DFT results

Compound, Space group, Theory, Remark, Energy of mixing from Sc3Si5 and Sc3Sn5 in the P-62m structure [meV/atom]
Sc3Sn2Si3, P-62m, PET-OMAD-S (machine-learned potential), doubtful: the cell and its end members may not have kept one structure, 100.1